{"compound": "trigonal InSbSSe2", "space_group": "P3m1", "method": "DFT-LDA", "remark": "doubtful: it includes the strain energy of another functional's geometry", "formation energy [eV per atom]": -0.41}